First-principles data

cadmium diphosphide (CdP$_2$) (Pna2$_1$, no. 33), O on the P site (O$_{\mathrm{P}}$), Wyckoff site 4a, x = 0.01, y = 0.73, z = 0.15 by r2SCAN with HSE06 band edges -> unpaired-electron count n$_{unp}$ at a net charge of +1 0.00, unpaired-electron count n$_{unp}$ at a net charge of 0 1, unpaired-electron count n$_{unp}$ at a net charge of -1 0.00
RbZn2(BO3)Cl2 (R32), Rb vacancy by r2SCAN with HSE06 band edges -> unpaired-electron count n$_{unp}$ at a net charge of +1 0.00, unpaired-electron count n$_{unp}$ at a net charge of 0 1, unpaired-electron count n$_{unp}$ at a net charge of -1 0.00
Ag5 O4 P1 Se1 (P4/nmm, no. 129), C on the O site (C$_{\mathrm{O}}$) by r2SCAN with HSE06 band edges (remark: further charges may be stable) -> unpaired-electron count n$_{unp}$ at a net charge of 0 2, unpaired-electron count n$_{unp}$ at a net charge of -1 1
Ba1 Mo4 O16 P2 (I$\bar{4}$2m, no. 121), Nb on the Mo site (Nb$_{\mathrm{Mo}}$) by r2SCAN with HSE06 band edges -> unpaired-electron count n$_{unp}$ at a net charge of +1 0.00, unpaired-electron count n$_{unp}$ at a net charge of 0 1, unpaired-electron count n$_{unp}$ at a net charge of -1 0.00
SrV2O6 (C2/m), Cr on V's site by r2SCAN with HSE06 band edges (remark: The perfect crystal gains by a distortion that a defect or a carrier set off in another calculation, so it is probably unstable at 0 K, and these numbers are for the undistorted form) -> unpaired-electron count n$_{unp}$ at a net charge of +1 0.00, unpaired-electron count n$_{unp}$ at a net charge of 0 1, unpaired-electron count n$_{unp}$ at a net charge of -1 2
O4 Sr2 Zr1 (Pbam, no. 55), interstitial Sr (Sr$_{\mathrm{i}}$) by r2SCAN with HSE06 band edges (remark: further charges may be stable) -> unpaired-electron count n$_{unp}$ at a net charge of +2 0.00, unpaired-electron count n$_{unp}$ at a net charge of +1 1, unpaired-electron count n$_{unp}$ at a net charge of 0 0.00
ordered Ga$_{0.5}$Al$_{0.5}$P (P$\bar{4}$m2, no. 115), P-on-Ga antisite (P$_{\mathrm{Ga}}$) by r2SCAN with HSE06 band edges -> unpaired-electron count n$_{unp}$ at a net charge of +2 0.00, unpaired-electron count n$_{unp}$ at a net charge of +1 1, unpaired-electron count n$_{unp}$ at a net charge of 0 0.00, unpaired-electron count n$_{unp}$ at a net charge of -1 1
CaSe2O5 (Pbca), N on O's site, site 8c at 0.24 0.13 0.77 by r2SCAN with HSE06 band edges -> unpaired-electron count n$_{unp}$ at a net charge of +3 0.00, unpaired-electron count n$_{unp}$ at a net charge of +2 1, unpaired-electron count n$_{unp}$ at a net charge of +1 0.00, unpaired-electron count n$_{unp}$ at a net charge of 0 1, unpaired-electron count n$_{unp}$ at a net charge of -1 0.00
Ca3 Ge4 (P6$_3$/m, no. 176), Ga on the Ge site (Ga$_{\mathrm{Ge}}$), Wyck. 6h, x/a = 0.37, y/b = 0.06, z/c = 0.25 by r2SCAN with HSE06 band edges -> unpaired-electron count n$_{unp}$ at a net charge of 0 1, unpaired-electron count n$_{unp}$ at a net charge of -1 0.00
Ag1 Al1 Cd2 S4 (I$\bar{4}$2m, no. 121), Mg on the Al site (Mg$_{\mathrm{Al}}$) by r2SCAN with HSE06 band edges (remark: further charges may be stable) -> unpaired-electron count n$_{unp}$ at a net charge of 0 1, unpaired-electron count n$_{unp}$ at a net charge of -1 0.00
BaZn2(PO4)2 (P21/c), Zn vacancy, site 4e at 0.43 0.07 0.71 by r2SCAN with HSE06 band edges -> unpaired-electron count n$_{unp}$ at a net charge of +2 0.00, unpaired-electron count n$_{unp}$ at a net charge of -1 1, unpaired-electron count n$_{unp}$ at a net charge of -2 0.00
CsTbZnSe3 (Cmcm), Zn vacancy by r2SCAN+rVV10 with HSE06 band edges -> unpaired-electron count n$_{unp}$ at a net charge of +2 0.00, unpaired-electron count n$_{unp}$ at a net charge of 0 0.00, unpaired-electron count n$_{unp}$ at a net charge of -1 1, unpaired-electron count n$_{unp}$ at a net charge of -2 0.00
barium metasilicate (BaSiO$_3$) (P2$_1$2$_1$2$_1$, no. 19), vacancy on the O sublattice (V$_{\mathrm{O}}$), Wyckoff site 4a, x = 0.24, y = 0.08, z = 0.9 by r2SCAN with HSE06 band edges (remark: further charges may be stable) -> unpaired-electron count n$_{unp}$ at a net charge of +2 0.00, unpaired-electron count n$_{unp}$ at a net charge of 0 0.00, unpaired-electron count n$_{unp}$ at a net charge of -1 1
scheelite-type calcium molybdate, F on the O site (F$_{\mathrm{O}}$) by r2SCAN with HSE06 band edges (remark: further charges may be stable) -> unpaired-electron count n$_{unp}$ at a net charge of +1 0.00, unpaired-electron count n$_{unp}$ at a net charge of 0 1
Cd1 Cu2 Se3 Sn1 Te1 (Cm, no. 8), Sb on the Sn site (Sb$_{\mathrm{Sn}}$) by r2SCAN+rVV10 with HSE06 band edges -> unpaired-electron count n$_{unp}$ at a net charge of +1 0.00, unpaired-electron count n$_{unp}$ at a net charge of 0 1
Al1 Cu1 S4 Zn2 (I$\bar{4}$2m, no. 121), Cu-on-Zn antisite (Cu$_{\mathrm{Zn}}$) by r2SCAN with HSE06 band edges (remark: further charges may be stable) -> unpaired-electron count n$_{unp}$ at a net charge of 0 1, unpaired-electron count n$_{unp}$ at a net charge of -1 0.00